## tantalum arsenide (space group I41md), suspended (100)-oriented film, 1.72 nm in thickness,, 10 monolayers
RPBE on rescaled r2SCAN geometries results
remark: this method missed its lab check on elements' work functions
work function Φ: 4.55 eV

## am-Al2O3 with a surface F concentration of 7.2 at./nm², surface Al atom (bonded to F and 3 O; 1.6 Å below the adsorbate-free surface's top heavy atom) beside intact adsorbed H2O, adsorption density 0.90 nm⁻²
PBEsol ΔSCF on r2SCAN+rVV10 geometries results
remark: its lab check passed, but had no case like this; one small patch, and a learned potential made the glass; the surface is metastable, as it has a lower form; a bond of the surface opens
Al 2p3/2 binding energy shift relative to the substrate peak: -0.10 eV